crystal	symmetry	method	remark	Sr-site bond length averaged over the 4 nearest neighbours [Å]
AgSrAsS3	Cc	GGA-PBE	-	2.988
Sr2ZrTiO6	P4mm	GGA-PBE	doubtful	2.672